Ge2O6Si (P4_2/mnm, no. 136); the study of doping limits (r2SCAN, against HSE06's band edges); p-type doping limit above the valence-band top 0.44 eV; n-type doping limit below the conduction-band bottom -0.07 eV
Cd3S2Se (Cmc2_1, no. 36); the study of doping limits (r2SCAN, against HSE06's band edges); p-type doping limit above the valence-band top -0.12 eV; n-type doping limit below the conduction-band bottom -0.904 eV
O4SbTm (P-1, no. 2); the study of doping limits (r2SCAN, against HSE06's band edges); p-type doping limit above the valence-band top 1.69 eV
SbSiTe3 (R-3, no. 148); the study of doping limits (r2SCAN+rVV10, against HSE06's band edges); p-type doping limit above the valence-band top -0.53 eV
Bi2S2Se (Pnma, no. 62); the study of doping limits (r2SCAN+rVV10, against HSE06's band edges); p-type doping limit above the valence-band top 0.38 eV; n-type doping limit below the conduction-band bottom 0.10 eV; higher doping limit 0.38 eV
CsMgScTe3 (Cmcm); the study of doping limits (r2SCAN+rVV10, against HSE06's band edges); p-type doping limit above the valence-band top -0.04 eV; n-type doping limit below the conduction-band bottom 0.02 eV; higher doping limit 0.02 eV
InSe3Si (R-3, no. 148); the study of doping limits (r2SCAN+rVV10, against HSE06's band edges); p-type doping limit above the valence-band top 0.22 eV; n-type doping limit below the conduction-band bottom -0.40 eV
ordered Hg0.2Cd0.8Te (I-4, no. 82); the study of doping limits (r2SCAN+rVV10, against HSE06's band edges); p-type doping limit above the valence-band top -0.24 eV; n-type doping limit below the conduction-band bottom -0.057 eV
kesterite Cu2SiTe4Zn; the study of doping limits (r2SCAN+rVV10, against HSE06's band edges); p-type doping limit above the valence-band top -0.11 eV; n-type doping limit below the conduction-band bottom 0.85 eV
ordered MgTe0.8Se0.2 (I-4, no. 82); the study of doping limits (r2SCAN+rVV10, against HSE06's band edges); p-type doping limit above the valence-band top 0.39 eV; n-type doping limit below the conduction-band bottom -0.18 eV; lower doping limit -0.18 eV
Be2Te3Zn (Imm2, no. 44); the study of doping limits (r2SCAN, against HSE06's band edges); p-type doping limit above the valence-band top -0.86 eV; n-type doping limit below the conduction-band bottom 0.84 eV
MgO4Se (Cmcm, no. 63); the study of doping limits (r2SCAN, against HSE06's band edges); p-type doping limit above the valence-band top 1.26 eV